Calculated properties

| compound | space group | system | functional | remark | result |
|---|---|---|---|---|---|
| gaseous AuCl(PF3) | - | name: chloro(trifluorophosphine)gold | PBE0-D3(BJ)//ωB97X-D3(BJ) | not checked against measurements | first vertical ionization energy 10.29 eV; IE_ad 10.15 eV; EA_v 0.35 eV; adiabatic electron affinity E$_{ea}$ 1.09 eV; vertical detachment energy of the anion 3.82 eV |
| amorphous-like RuO$_{2}$ layer on Ru(0001) with 3.8 surface OH per nm² (modelling Ru's native oxide) | - | reaction [C6H6N]* + Ru(tmm)(CO)3 → [C6H6N]Ru(tmm)(CO)2* + CO (Ru(tmm)(CO)3 = tricarbonyl(trimethylenemethane)ruthenium) at a full inhibitor layer of aniline (bound by aniline + OH* → C6H6N* + H2O; 3.8 per nm²), less one molecule per cell,, 1.57 nm² surface unit cell | optB88-vdW//r²SCAN+rVV10 | not checked against measurements; a spectator ligand has slipped on or left its metal; its electronic state is in doubt; one patch of a glass that a learned potential made | reaction energy including product desorption, relative to the separated reactants 1.33 eV |
| a-SiBCN containing 8 at.% H (Si$_{28}$B$_{24}$N$_{54}$C$_{8}$H$_{10}$ cell) | - | reaction Si-N + H2 → Si-H + H-N of one molecule with one Si-N bond, minimum encountered when sampling such bonds | r²SCAN on r²SCAN+rVV10 geometries | barely checked against measurements; the glass is a bond-switching model; this glass's gap and easiest reactions may be those of defects; probably about 0.2 eV too low, to judge by coupled cluster on molecules; the molecule may have easier ways to react | transition-state energy relative to the gas-phase molecule and pristine glass 0.90 eV |
| ZnGaInO$_{4}$ | P2/m | Rh incorporated on the Ga sublattice (Rh$_\text{Ga}$), ordered cations, spin moment of 0 μB in the +2 charge state and 1 μB in the +1 charge state | r2SCAN meta-GGA | a lower electronic state was found; one charge would lose its carrier to a band; such barriers missed their lab check, and real ones can be far lower | E$_{b}$ (Marcus), electron capture, q = +2 0.32 eV; E$_{b}$,p (classical, CC diagram, q = +1 before capture) 0.22 eV; Marcus activation energy for hole capture by the defect in charge state +1 0.22 eV |